Computed values

- scandium gallium aluminum nitride ScGaAl<sub>2</sub>N<sub>4</sub> [Cmmm, No. 65], +0.75% [100] uniaxial strain: HSE06 maximum first-shell Al–neighbour separation r<sub>max</sub> 2.117 Å, ⟨ε<sub>⊥</sub>⟩ -0.158 %
- GaAlPSb [Pmm2, No. 25], under biaxial strain of +1% in the (010) plane: r2SCAN maximum first-shell Al–neighbour separation r<sub>max</sub> 2.637 Å, out-of-plane strain normal to (010) -0.527 %
- sodium aluminum selenide NaAlSe<sub>2</sub> [C2, No. 5], +1.2% [010] uniaxial strain: r2SCAN maximum first-shell Al–neighbour separation r<sub>max</sub> 2.404 Å, ⟨ε<sub>⊥</sub>⟩ -0.167 %
- MgCuAl intermetallic [Imma, No. 74]: r2SCAN maximum first-shell Al–neighbour separation r<sub>max</sub> 2.601 Å
- theta-Al<sub>2</sub>O<sub>3</sub>, under biaxial strain of -1% in the (001) plane: r2SCAN maximum first-shell Al–neighbour separation r<sub>max</sub> 1.984 Å, out-of-plane strain normal to (001) 0.528 %
- TiSi2-type RuAl<sub>2</sub>, -0.75% [010] uniaxial strain: HSE06 maximum first-shell Al–neighbour separation r<sub>max</sub> 2.712 Å, ⟨ε<sub>⊥</sub>⟩ 0.125 %